First-principles data

amorphous SiO2 with 4.1 OH per nm², etch step (*O)2SiF2 + HBr(g) → (*O)SiBrF2 + *OH (HBr breaking the Si-O back bond; once the site has reacted with 1 HF), at the Si that starts bonded to F at 1.57, F at 1.58, O at 1.60 and O at 1.61 Å, whose 1.61 Å bond breaks, 1.45 nm² cell | r2SCAN+rVV10 (remark: one patch of a glass that a learned potential made; one site of one small amorphous model; the surface is metastable, as it has a lower form; charges from the smooth valence density) | total Bader charge of the gas-derived atoms at the transition state: -0.01 e | sum of the Bader charges of the atoms from the gas phase (products adsorbed): 0.01 e
GaN(10-10) (clean surface), etch step PF3(g) → F (on 1 Ga) + PF2 (on 1 Ga and 1 N) (PF3 breaking its P-F bond), periodic slab with a lateral area of 0.99 nm² | r2SCAN+rVV10 (remark: charges from the smooth valence density) | sum of the Bader charges of the atoms from the gas phase (products adsorbed): 0.16 e